Relaxed structures from a DFT study of one Cs atom on free-standing monolayer 1H-MoS2 with a 21.8° tilt boundary of pentagons and heptagons, with S-S bonds

They can include metastable forms and reference structures, such as a clean host or a free molecule. Learned potentials proposed many of the starting structures, and made any amorphous part.

A slab (CsMo40S80, net moment 1 μB), relaxed in r2SCAN+rVV10:
121
Lattice="16.932 0 0 0 20.971 0 0 0 17" pbc="T T F"
S 6.604 1.036 5.535
S 6.605 19.931 5.536
S 3.697 -0.001 5.627
S 12.15 -0.001 5.638
S 15.079 1.049 5.559
S 4.187 3.057 5.606
S 12.656 3.063 5.604
S 15.725 4.032 5.637
S 1.79 5.017 5.634
S 10.256 5.011 5.635
S 13.268 6.073 5.648
S 2.367 8.2 5.617
S 10.826 8.2 5.618
S 5.462 9.042 5.581
S 13.92 9.046 5.58
S 5.462 11.93 5.583
S 13.92 11.926 5.581
S 2.367 12.772 5.62
S 10.826 12.771 5.62
S 1.79 15.954 5.637
S 10.256 15.96 5.639
S 15.725 16.939 5.641
S 4.187 17.913 5.608
S 12.657 17.907 5.607
S 15.08 19.921 5.561
S 1.208 1.78 5.689
S 9.685 1.795 5.67
S 7.27 3.981 5.653
S 4.813 6.06 5.651
S 7.92 7.164 5.662
S 16.384 7.185 5.659
S 8.405 10.486 5.686
S 16.868 10.486 5.684
S 7.919 13.807 5.665
S 16.384 13.787 5.662
S 4.813 14.911 5.655
S 13.268 14.899 5.652
S 7.27 16.988 5.656
S 1.209 19.189 5.692
S 9.685 19.175 5.673
Mo 1.955 -0.001 7.201
Mo 10.37 0 7.202
Mo 4.798 1.412 7.203
Mo 13.26 1.419 7.198
Mo 7.924 2.235 7.199
Mo 16.341 2.309 7.194
Mo 2.404 3.29 7.196
Mo 10.871 3.281 7.198
Mo 5.428 4.35 7.197
Mo 13.888 4.372 7.196
Mo 0.017 5.414 7.194
Mo 8.485 5.387 7.196
Mo 2.978 6.394 7.194
Mo 11.437 6.396 7.195
Mo 6.091 7.382 7.194
Mo 14.551 7.391 7.193
Mo 0.604 8.668 7.193
Mo 9.067 8.658 7.194
Mo 3.76 9.32 7.192
Mo 12.22 9.321 7.193
Mo 6.497 10.485 7.194
Mo 14.959 10.486 7.194
Mo 12.22 11.65 7.195
Mo 3.76 11.65 7.194
Mo 0.604 12.303 7.195
Mo 9.067 12.312 7.196
Mo 6.091 13.589 7.197
Mo 14.551 13.58 7.196
Mo 2.977 14.576 7.198
Mo 11.437 14.574 7.198
Mo 0.017 15.557 7.198
Mo 8.485 15.583 7.199
Mo 5.428 16.62 7.201
Mo 13.888 16.599 7.2
Mo 2.404 17.68 7.199
Mo 10.871 17.69 7.201
Mo 7.925 18.735 7.201
Mo 16.342 18.662 7.197
Mo 4.798 19.558 7.204
Mo 13.261 19.552 7.199
S 1.212 1.797 8.701
S 9.686 1.798 8.728
S 7.271 3.984 8.741
S 4.813 6.064 8.738
S 13.269 6.075 8.74
S 7.919 7.166 8.727
S 16.384 7.186 8.727
S 8.404 10.485 8.703
S 16.868 10.485 8.704
S 7.919 13.804 8.73
S 16.384 13.784 8.73
S 4.813 14.906 8.741
S 13.269 14.895 8.744
S 7.271 16.986 8.745
S 1.212 19.175 8.704
S 9.686 19.174 8.73
S 3.698 0.001 8.781
S 12.15 0.001 8.762
S 15.083 1.058 8.831
S 4.187 3.064 8.79
S 12.656 3.067 8.79
S 15.725 4.036 8.754
S 1.79 5.021 8.754
S 10.256 5.014 8.757
S 2.367 8.202 8.768
S 10.827 8.201 8.77
S 5.46 9.042 8.805
S 13.92 9.045 8.806
S 5.46 11.928 8.807
S 13.92 11.924 8.808
S 2.367 12.768 8.771
S 10.826 12.768 8.773
S 1.79 15.949 8.758
S 10.256 15.956 8.76
S 15.725 16.935 8.757
S 4.187 17.907 8.793
S 12.656 17.905 8.793
S 15.083 19.915 8.831
S 6.608 1.038 8.868
S 6.607 19.933 8.868
Cs 0.337 0.004 11.465

A slab (CsMo40S80, net moment 1 μB), relaxed in r2SCAN+rVV10:
121
Lattice="16.932 0 0 0 20.971 0 0 0 17" pbc="T T F"
S 16.121 17.916 4.929
S 14.306 17.684 5.436
Cs 15.442 0.15 6.785
S 6.62 1.094 8.472
S 4.149 3.089 8.523
S 7.273 4.053 8.54
S 4.788 6.1 8.542
S 2.336 8.233 8.518
S 10.838 8.225 8.542
S 5.45 9.084 8.462
S 13.922 9.073 8.52
S 5.45 11.979 8.462
S 13.922 11.992 8.522
S 2.335 12.83 8.519
S 10.839 12.839 8.543
S 4.788 14.963 8.541
S 7.273 17.01 8.541
S 4.148 17.974 8.523
S 6.62 19.969 8.472
S 3.629 0.046 8.583
S 9.758 1.788 8.63
S 1.752 5.028 8.575
S 10.298 5.016 8.583
S 13.287 6.06 8.634
S 7.925 7.21 8.561
S 16.362 7.179 8.611
S 8.409 10.532 8.579
S 16.855 10.532 8.605
S 7.925 13.853 8.561
S 16.362 13.885 8.615
S 13.289 15.005 8.636
S 1.748 16.034 8.577
S 10.298 16.048 8.585
S 9.759 19.274 8.631
S 12.476 0.045 8.693
S 1.042 1.785 8.695
S 12.773 3.01 8.677
S 15.693 3.937 8.684
S 15.696 17.119 8.697
S 12.773 18.052 8.684
S 1.036 19.28 8.69
Mo 4.788 1.459 10.115
Mo 7.91 2.331 10.103
Mo 2.377 3.312 10.141
Mo 5.417 4.402 10.092
Mo 8.486 5.439 10.101
Mo 2.963 6.438 10.1
Mo 11.441 6.436 10.143
Mo 6.078 7.429 10.078
Mo 0.592 8.701 10.111
Mo 9.065 8.706 10.096
Mo 3.746 9.368 10.075
Mo 12.212 9.371 10.123
Mo 6.486 10.532 10.075
Mo 14.953 10.532 10.122
Mo 3.745 11.694 10.075
Mo 12.212 11.693 10.124
Mo 0.592 12.362 10.113
Mo 9.065 12.357 10.096
Mo 6.078 13.634 10.078
Mo 2.963 14.625 10.101
Mo 11.441 14.627 10.145
Mo 8.485 15.624 10.102
Mo 5.416 16.66 10.091
Mo 2.374 17.752 10.14
Mo 7.91 18.732 10.104
Mo 4.788 19.603 10.114
Mo 1.878 0.045 10.192
Mo 10.529 0.046 10.163
Mo 10.899 3.299 10.171
Mo 13.908 4.393 10.238
Mo 0.007 5.42 10.163
Mo 14.544 7.426 10.15
Mo 14.545 13.638 10.153
Mo 0.008 15.64 10.171
Mo 13.908 16.671 10.244
Mo 10.898 17.764 10.175
Mo 16.296 2.283 10.32
Mo 16.297 18.782 10.319
Mo 13.371 1.445 10.37
Mo 13.37 19.618 10.371
S 9.685 1.797 11.645
S 7.258 4.06 11.649
S 4.805 6.113 11.633
S 7.904 7.22 11.618
S 8.386 10.531 11.597
S 16.87 10.531 11.621
S 7.903 13.843 11.619
S 4.806 14.95 11.633
S 7.257 17.003 11.649
S 9.684 19.267 11.647
S 3.702 0.045 11.704
S 6.631 1.095 11.734
S 1.23 1.846 11.733
S 4.192 3.11 11.702
S 1.808 5.062 11.687
S 10.236 5.054 11.689
S 13.255 6.141 11.723
S 16.388 7.228 11.668
S 2.366 8.251 11.67
S 10.806 8.255 11.695
S 5.449 9.089 11.685
S 13.914 9.098 11.742
S 5.449 11.973 11.685
S 13.914 11.964 11.743
S 2.367 12.811 11.671
S 10.806 12.807 11.696
S 16.388 13.832 11.673
S 13.254 14.921 11.727
S 1.811 16.002 11.69
S 10.235 16.008 11.692
S 4.191 17.953 11.7
S 1.23 19.217 11.733
S 6.63 19.968 11.734
S 12.633 3.124 11.847
S 15.753 4.076 11.789
S 15.755 16.99 11.795
S 12.177 0.047 11.865
S 12.632 17.941 11.851
S 15.091 1.086 12.071
S 15.091 19.98 12.069

A slab (CsMo40S80, net moment 1 μB), relaxed in r2SCAN+rVV10:
121
Lattice="16.932 0 0 0 20.971 0 0 0 17" pbc="T T F"
Cs 15.497 20.639 5.811
S 14.397 3.069 5.854
S 15.676 17.047 5.977
S 6.625 1.053 7.676
S 4.136 3.044 7.723
S 7.269 4.012 7.733
S 4.786 6.058 7.733
S 7.919 7.172 7.75
S 2.334 8.198 7.701
S 10.83 8.191 7.733
S 5.45 9.043 7.651
S 13.916 9.039 7.71
S 5.458 11.94 7.653
S 13.92 11.953 7.712
S 2.342 12.78 7.706
S 10.84 12.798 7.733
S 4.805 14.921 7.737
S 7.289 16.973 7.737
S 4.158 17.928 7.729
S 6.632 19.927 7.675
S 3.653 0 7.78
S 9.772 1.748 7.827
S 1.747 4.989 7.769
S 10.287 4.989 7.774
S 13.275 6.04 7.832
S 16.357 7.166 7.798
S 8.409 10.493 7.768
S 16.851 10.493 7.789
S 7.934 13.816 7.753
S 16.369 13.819 7.803
S 13.294 14.96 7.833
S 1.768 15.973 7.776
S 10.31 16.007 7.782
S 9.783 19.242 7.83
S 12.524 0.01 7.88
S 1.026 1.7 7.924
S 12.796 2.997 7.875
S 15.65 3.926 7.86
S 15.726 17.04 7.932
S 12.788 17.999 7.883
S 1.075 19.244 7.918
Mo 4.791 1.418 9.319
Mo 7.918 2.296 9.297
Mo 2.368 3.274 9.34
Mo 5.412 4.361 9.285
Mo 8.475 5.404 9.293
Mo 2.959 6.408 9.287
Mo 11.428 6.407 9.339
Mo 6.075 7.392 9.268
Mo 14.541 7.401 9.346
Mo 0.593 8.675 9.299
Mo 9.057 8.668 9.287
Mo 3.74 9.333 9.261
Mo 12.205 9.335 9.314
Mo 6.489 10.49 9.264
Mo 14.952 10.493 9.311
Mo 3.746 11.648 9.263
Mo 12.21 11.652 9.314
Mo 0.596 12.308 9.303
Mo 9.067 12.317 9.287
Mo 6.091 13.588 9.271
Mo 14.55 13.589 9.35
Mo 2.98 14.569 9.296
Mo 11.448 14.58 9.34
Mo 8.496 15.585 9.297
Mo 5.435 16.617 9.29
Mo 2.391 17.684 9.35
Mo 7.931 18.692 9.301
Mo 4.801 19.562 9.321
Mo 10.562 0.013 9.359
Mo 10.893 3.279 9.365
Mo 13.901 4.387 9.444
Mo 0.003 5.422 9.359
Mo 0.042 15.538 9.372
Mo 10.916 17.725 9.371
Mo 1.943 20.945 9.413
Mo 16.269 2.376 9.523
Mo 13.896 16.608 9.452
Mo 16.313 18.698 9.533
Mo 13.365 1.44 9.567
Mo 13.381 19.571 9.574
S 9.696 1.759 10.838
S 7.255 4.021 10.842
S 4.801 6.075 10.822
S 7.895 7.183 10.811
S 8.384 10.492 10.789
S 16.868 10.49 10.814
S 7.912 13.802 10.814
S 4.824 14.902 10.828
S 7.275 16.964 10.847
S 9.706 19.238 10.84
S 3.742 0.003 10.93
S 6.646 1.058 10.928
S 1.225 1.795 10.925
S 4.183 3.074 10.899
S 1.802 5.033 10.878
S 10.225 5.024 10.885
S 13.235 6.134 10.925
S 16.389 7.219 10.865
S 2.365 8.217 10.86
S 10.795 8.226 10.889
S 5.446 9.05 10.873
S 13.908 9.069 10.935
S 5.456 11.93 10.875
S 13.911 11.919 10.936
S 2.373 12.757 10.865
S 10.806 12.762 10.889
S 16.392 13.753 10.878
S 13.252 14.86 10.933
S 1.834 15.934 10.897
S 10.248 15.968 10.885
S 4.21 17.901 10.904
S 1.268 19.156 10.945
S 6.653 19.929 10.93
S 12.619 3.109 11.049
S 15.748 4.133 11.023
S 15.771 16.888 10.983
S 12.204 0.015 11.067
S 12.638 17.901 11.057
S 15.11 1.13 11.189
S 15.157 19.964 11.164

A slab (CsMo40S80, net moment 1 μB), relaxed in r2SCAN+rVV10:
121
Lattice="16.932 0 0 0 20.971 0 0 0 17" pbc="T T F"
Cs 15.441 0.001 5.784
S 15.67 3.757 5.9
S 15.67 17.214 5.899
S 5.444 9.035 7.546
S 5.444 11.936 7.546
S 6.611 1.047 7.586
S 4.135 3.037 7.638
S 7.266 4.001 7.644
S 4.784 6.046 7.636
S 7.918 7.158 7.65
S 2.332 8.179 7.606
S 10.83 8.173 7.623
S 13.918 9.019 7.598
S 13.918 11.952 7.598
S 2.332 12.791 7.605
S 10.83 12.798 7.622
S 7.918 13.812 7.649
S 4.784 14.924 7.636
S 7.265 16.969 7.644
S 4.135 17.934 7.638
S 6.611 19.923 7.585
S 3.624 0 7.706
S 9.751 1.738 7.744
S 1.746 4.971 7.675
S 10.291 4.963 7.684
S 13.281 5.999 7.726
S 16.361 7.129 7.7
S 8.401 10.485 7.661
S 16.851 10.485 7.684
S 16.36 13.841 7.699
S 13.281 14.971 7.726
S 1.745 15.999 7.675
S 10.291 16.008 7.684
S 9.751 19.233 7.744
S 12.471 0 7.818
S 1.026 1.718 7.824
S 12.762 2.955 7.795
S 15.704 3.867 7.849
S 15.704 17.104 7.848
S 12.762 18.016 7.795
S 1.026 19.253 7.824
Mo 4.784 1.413 9.233
Mo 7.903 2.286 9.214
Mo 5.41 4.357 9.195
Mo 8.479 5.394 9.198
Mo 2.96 6.384 9.194
Mo 11.436 6.395 9.234
Mo 6.072 7.383 9.167
Mo 14.539 7.376 9.237
Mo 0.583 8.656 9.195
Mo 9.058 8.66 9.178
Mo 3.74 9.32 9.158
Mo 12.204 9.326 9.196
Mo 6.479 10.485 9.157
Mo 14.947 10.485 9.197
Mo 12.203 11.645 9.196
Mo 3.74 11.65 9.158
Mo 0.584 12.314 9.195
Mo 9.059 12.31 9.178
Mo 6.072 13.588 9.167
Mo 14.538 13.595 9.237
Mo 2.959 14.586 9.194
Mo 11.436 14.576 9.233
Mo 8.479 15.577 9.198
Mo 5.41 16.613 9.195
Mo 7.902 18.685 9.214
Mo 4.783 19.557 9.233
Mo 1.882 0 9.328
Mo 10.518 0 9.282
Mo 2.361 3.263 9.256
Mo 10.891 3.25 9.283
Mo 0.022 5.397 9.267
Mo 0.021 15.573 9.267
Mo 2.361 17.708 9.256
Mo 10.891 17.721 9.283
Mo 13.871 4.348 9.353
Mo 13.87 16.623 9.352
Mo 13.358 1.396 9.5
Mo 16.304 2.189 9.461
Mo 16.304 18.781 9.461
Mo 13.358 19.574 9.5
S 4.802 6.074 10.728
S 7.897 7.181 10.708
S 8.379 10.486 10.678
S 16.86 10.485 10.7
S 7.898 13.79 10.708
S 4.802 14.896 10.728
S 3.711 0 10.831
S 6.629 1.049 10.847
S 9.674 1.755 10.76
S 4.186 3.07 10.812
S 7.252 4.021 10.753
S 1.81 5.024 10.798
S 10.23 5.019 10.787
S 13.242 6.112 10.826
S 16.378 7.2 10.765
S 2.359 8.208 10.754
S 10.8 8.219 10.777
S 5.442 9.047 10.77
S 13.905 9.056 10.817
S 5.441 11.924 10.77
S 13.905 11.914 10.817
S 2.359 12.763 10.754
S 10.8 12.752 10.777
S 16.377 13.77 10.764
S 13.242 14.859 10.825
S 1.809 15.947 10.797
S 10.23 15.951 10.787
S 7.252 16.949 10.753
S 4.185 17.9 10.812
S 9.674 19.216 10.76
S 6.628 19.921 10.848
S 1.24 1.796 10.873
S 15.745 4.035 10.869
S 15.745 16.935 10.869
S 1.24 19.174 10.873
S 12.16 0 10.992
S 12.612 3.081 10.971
S 12.612 17.89 10.97
S 15.071 1.036 11.216
S 15.071 19.934 11.216

A slab (CsMo40S80, net moment 1 μB), relaxed in r2SCAN+rVV10:
121
Lattice="16.932 0 0 0 20.971 0 0 0 17" pbc="T T F"
Cs 16.396 20.629 5.421
S 15.71 17.286 6.233
S 13.929 9.048 7.93
S 5.455 9.063 7.909
S 5.457 11.966 7.912
S 13.933 11.987 7.932
S 6.61 1.076 7.989
S 4.161 3.061 8.017
S 7.261 4.029 8.031
S 1.763 4.987 8.018
S 10.279 4.982 8.037
S 4.794 6.073 8.006
S 16.37 7.127 8.027
S 7.923 7.184 8.013
S 2.346 8.198 7.957
S 10.841 8.187 7.975
S 8.413 10.514 8.022
S 16.872 10.51 8.027
S 2.35 12.827 7.962
S 10.841 12.842 7.975
S 7.925 13.845 8.017
S 16.379 13.89 8.033
S 4.799 14.955 8.012
S 1.769 16.034 8.025
S 10.278 16.053 8.043
S 7.259 16.999 8.036
S 4.155 17.965 8.028
S 6.604 19.95 7.994
S 3.663 0.031 8.092
S 1.12 1.738 8.147
S 9.695 1.774 8.132
S 12.728 2.959 8.117
S 15.716 3.831 8.128
S 13.293 6.012 8.051
S 13.289 15.02 8.051
S 12.723 18.074 8.122
S 9.688 19.263 8.136
S 12.222 0.032 8.178
S 15.736 17.202 8.192
S 1.14 19.29 8.159
S 15.166 0.025 8.582
Mo 2.958 6.408 9.55
Mo 6.08 7.413 9.535
Mo 0.59 8.663 9.533
Mo 9.069 8.684 9.535
Mo 3.748 9.346 9.515
Mo 12.225 9.347 9.534
Mo 6.491 10.513 9.52
Mo 14.963 10.514 9.53
Mo 3.75 11.681 9.518
Mo 12.227 11.685 9.533
Mo 9.071 12.342 9.536
Mo 0.592 12.354 9.537
Mo 6.083 13.615 9.54
Mo 4.79 1.446 9.631
Mo 7.882 2.325 9.619
Mo 2.372 3.289 9.61
Mo 10.878 3.28 9.64
Mo 13.91 4.336 9.649
Mo 5.411 4.393 9.578
Mo 0.01 5.362 9.587
Mo 8.483 5.427 9.57
Mo 11.452 6.396 9.575
Mo 14.551 7.386 9.559
Mo 14.554 13.649 9.563
Mo 2.966 14.621 9.558
Mo 11.454 14.632 9.576
Mo 0.04 15.632 9.6
Mo 8.483 15.603 9.575
Mo 5.412 16.635 9.586
Mo 2.368 17.734 9.624
Mo 10.875 17.761 9.644
Mo 7.878 18.703 9.623
Mo 4.786 19.586 9.636
Mo 1.924 0.029 9.705
Mo 10.413 0.034 9.688
Mo 16.313 2.106 9.737
Mo 13.873 16.689 9.658
Mo 13.318 1.39 9.813
Mo 16.337 18.988 9.751
Mo 13.322 19.651 9.814
S 8.398 10.513 11.035
S 16.871 10.508 11.034
S 7.248 4.075 11.143
S 1.786 5.047 11.142
S 10.245 5.052 11.149
S 4.795 6.116 11.096
S 13.281 6.098 11.136
S 7.91 7.22 11.076
S 16.381 7.18 11.086
S 2.355 8.232 11.103
S 10.83 8.232 11.116
S 5.445 9.079 11.132
S 13.925 9.075 11.147
S 5.448 11.946 11.135
S 13.925 11.954 11.146
S 2.358 12.79 11.108
S 10.832 12.795 11.116
S 7.914 13.808 11.08
S 16.382 13.828 11.098
S 4.802 14.91 11.104
S 13.273 14.925 11.147
S 10.246 15.982 11.149
S 7.249 16.953 11.149
S 15.757 17.066 11.137
S 3.724 0.036 11.237
S 1.215 1.832 11.203
S 9.655 1.826 11.166
S 4.177 3.114 11.194
S 15.757 3.978 11.177
S 1.798 15.971 11.161
S 4.178 17.917 11.202
S 1.234 19.211 11.22
S 9.65 19.213 11.169
S 12.12 0.034 11.334
S 6.623 1.084 11.258
S 12.631 3.11 11.278
S 12.624 17.933 11.286
S 6.619 19.948 11.259
S 15.038 1.094 11.574
S 15.048 19.981 11.579

A slab (CsMo40S80, net moment 1 μB), relaxed in r2SCAN+rVV10:
121
Lattice="16.932 0 0 0 20.971 0 0 0 17" pbc="T T F"
S 3.722 0.001 5.614
S 12.182 0.001 5.613
S 6.634 1.049 5.558
S 15.096 1.05 5.551
S 4.196 3.062 5.596
S 12.654 3.062 5.595
S 7.262 4.026 5.628
S 15.725 4.029 5.625
S 1.788 5.021 5.623
S 10.25 5.016 5.627
S 4.798 6.071 5.635
S 13.26 6.07 5.634
S 7.909 7.183 5.647
S 16.375 7.183 5.647
S 2.351 8.208 5.596
S 10.816 8.206 5.597
S 5.447 9.044 5.561
S 13.911 9.044 5.562
S 5.447 11.927 5.561
S 13.911 11.928 5.562
S 2.351 12.764 5.595
S 10.815 12.766 5.597
S 7.909 13.789 5.647
S 16.374 13.788 5.646
S 4.798 14.9 5.634
S 13.26 14.902 5.634
S 1.787 15.95 5.622
S 10.25 15.957 5.626
S 7.261 16.944 5.627
S 15.724 16.942 5.625
S 4.195 17.909 5.595
S 12.653 17.911 5.594
S 6.633 19.921 5.558
S 15.096 19.922 5.551
S 1.227 1.781 5.682
S 9.687 1.779 5.678
S 8.391 10.485 5.664
S 16.855 10.486 5.663
S 1.226 19.191 5.682
S 9.685 19.196 5.679
Mo 1.979 0.001 7.191
Mo 10.436 0.003 7.192
Mo 4.81 1.418 7.194
Mo 13.273 1.418 7.189
Mo 7.893 2.304 7.19
Mo 16.355 2.311 7.184
Mo 2.414 3.298 7.185
Mo 10.871 3.287 7.188
Mo 5.426 4.373 7.186
Mo 13.887 4.372 7.184
Mo 0.011 5.414 7.181
Mo 8.475 5.414 7.183
Mo 2.966 6.412 7.18
Mo 11.43 6.41 7.18
Mo 6.076 7.395 7.178
Mo 14.541 7.394 7.177
Mo 0.594 8.672 7.175
Mo 9.06 8.671 7.176
Mo 3.743 9.327 7.174
Mo 12.206 9.327 7.174
Mo 6.483 10.486 7.175
Mo 14.947 10.486 7.174
Mo 3.743 11.645 7.173
Mo 12.206 11.645 7.174
Mo 0.594 12.299 7.175
Mo 9.06 12.3 7.176
Mo 6.076 13.576 7.177
Mo 14.541 13.578 7.177
Mo 2.966 14.559 7.179
Mo 11.43 14.562 7.18
Mo 0.011 15.557 7.181
Mo 8.475 15.558 7.183
Mo 5.425 16.598 7.185
Mo 13.886 16.6 7.184
Mo 2.414 17.673 7.184
Mo 10.87 17.686 7.188
Mo 7.891 18.665 7.19
Mo 16.354 18.66 7.183
Mo 4.809 19.553 7.194
Mo 13.272 19.554 7.188
S 1.229 1.799 8.689
S 9.688 1.783 8.701
S 7.263 4.033 8.744
S 15.726 4.035 8.743
S 1.788 5.029 8.739
S 10.25 5.023 8.741
S 4.798 6.079 8.726
S 13.261 6.077 8.726
S 7.908 7.189 8.71
S 16.374 7.189 8.708
S 8.389 10.486 8.687
S 16.855 10.486 8.686
S 7.908 13.783 8.71
S 16.374 13.783 8.708
S 4.797 14.892 8.726
S 13.26 14.895 8.726
S 1.787 15.943 8.739
S 10.25 15.95 8.74
S 7.262 16.937 8.745
S 15.725 16.936 8.742
S 1.229 19.173 8.688
S 9.686 19.191 8.7
S 3.722 0 8.776
S 12.181 0.001 8.768
S 6.639 1.05 8.825
S 15.1 1.057 8.82
S 4.196 3.072 8.78
S 12.654 3.068 8.779
S 2.351 8.213 8.755
S 10.816 8.211 8.757
S 5.446 9.048 8.789
S 13.91 9.047 8.788
S 5.446 11.924 8.789
S 13.911 11.925 8.788
S 2.351 12.758 8.755
S 10.816 12.761 8.756
S 4.195 17.898 8.78
S 12.653 17.905 8.778
S 6.636 19.919 8.825
S 15.1 19.915 8.82
Cs 0.351 -0.001 11.449

A slab (CsMo40S80, net moment 1 μB), relaxed in r2SCAN+rVV10:
121
Lattice="16.932 0 0 0 20.971 0 0 0 17" pbc="T T F"
Cs 0.343 0 5.552
S 3.719 0.003 8.223
S 12.178 0.002 8.23
S 6.636 1.049 8.173
S 15.102 1.051 8.18
S 4.195 3.074 8.218
S 12.654 3.066 8.22
S 2.349 8.215 8.24
S 10.814 8.211 8.239
S 5.443 9.048 8.207
S 13.908 9.046 8.208
S 5.441 11.925 8.207
S 13.906 11.925 8.208
S 2.346 12.759 8.24
S 10.81 12.761 8.239
S 4.187 17.901 8.218
S 12.646 17.904 8.219
S 6.631 19.918 8.173
S 15.091 19.908 8.178
S 1.231 1.804 8.308
S 9.687 1.785 8.296
S 7.262 4.032 8.253
S 15.725 4.032 8.257
S 1.786 5.031 8.257
S 10.249 5.023 8.256
S 4.797 6.08 8.27
S 13.26 6.076 8.271
S 7.906 7.189 8.286
S 16.372 7.188 8.288
S 8.386 10.486 8.308
S 16.851 10.486 8.309
S 7.902 13.784 8.286
S 16.369 13.783 8.288
S 4.791 14.893 8.27
S 13.254 14.894 8.271
S 1.781 15.946 8.259
S 10.243 15.951 8.257
S 7.255 16.938 8.252
S 15.718 16.933 8.254
S 1.219 19.18 8.312
S 9.68 19.193 8.298
Mo 1.976 0.011 9.807
Mo 10.433 0.006 9.806
Mo 4.809 1.419 9.805
Mo 13.272 1.417 9.81
Mo 7.892 2.303 9.808
Mo 16.356 2.305 9.814
Mo 2.414 3.302 9.813
Mo 10.87 3.288 9.81
Mo 5.425 4.374 9.812
Mo 13.886 4.371 9.813
Mo 0.01 5.415 9.816
Mo 8.474 5.414 9.814
Mo 2.965 6.414 9.817
Mo 11.429 6.409 9.816
Mo 6.075 7.396 9.818
Mo 14.539 7.393 9.819
Mo 0.592 8.672 9.82
Mo 9.058 8.672 9.819
Mo 3.74 9.328 9.822
Mo 12.203 9.326 9.821
Mo 6.479 10.487 9.821
Mo 14.944 10.486 9.821
Mo 3.738 11.645 9.822
Mo 12.201 11.645 9.821
Mo 0.589 12.3 9.821
Mo 9.054 12.301 9.819
Mo 6.071 13.577 9.818
Mo 14.535 13.577 9.819
Mo 2.96 14.56 9.817
Mo 11.423 14.562 9.816
Mo 0.004 15.557 9.816
Mo 8.468 15.558 9.814
Mo 5.418 16.599 9.812
Mo 13.879 16.599 9.813
Mo 2.407 17.677 9.814
Mo 10.864 17.687 9.81
Mo 7.885 18.664 9.808
Mo 16.345 18.654 9.815
Mo 4.803 19.553 9.805
Mo 13.265 19.553 9.81
S 1.228 1.787 11.318
S 9.686 1.781 11.32
S 7.907 7.184 11.349
S 16.372 7.184 11.35
S 8.387 10.486 11.332
S 16.852 10.486 11.333
S 7.903 13.789 11.349
S 16.369 13.787 11.35
S 1.217 19.197 11.315
S 9.679 19.198 11.318
S 3.719 0.003 11.384
S 12.178 0.002 11.385
S 6.633 1.048 11.44
S 15.097 1.044 11.447
S 4.196 3.064 11.402
S 12.654 3.061 11.403
S 7.261 4.027 11.369
S 15.725 4.027 11.371
S 1.787 5.024 11.375
S 10.249 5.017 11.371
S 4.797 6.073 11.362
S 13.259 6.07 11.362
S 2.349 8.209 11.4
S 10.813 8.206 11.399
S 5.445 9.045 11.434
S 13.908 9.043 11.434
S 5.442 11.928 11.435
S 13.906 11.927 11.434
S 2.346 12.764 11.4
S 10.81 12.766 11.399
S 4.792 14.9 11.362
S 13.253 14.9 11.362
S 1.781 15.952 11.374
S 10.243 15.957 11.371
S 7.255 16.943 11.371
S 15.717 16.938 11.374
S 4.188 17.91 11.403
S 12.646 17.909 11.403
S 6.627 19.92 11.441
S 15.087 19.917 11.448
